Simulation summary

crystal; space group; system; functional; result
NbWS2Te2; -; 2D sheet, under an in-plane biaxial strain of +1%; DFT-r2SCAN; "⟨dNN⟩ 2.536 Å; separation of the outermost nuclei along the surface normal 3.326 Å; d_min(Nb–first shell) 2.449 Å; longest Nb–neighbour distance in the first coordination sphere 2.810 Å"
RbCoF4; Amm2; -; PBE+U; enthalpy of formation -2.54 eV/atom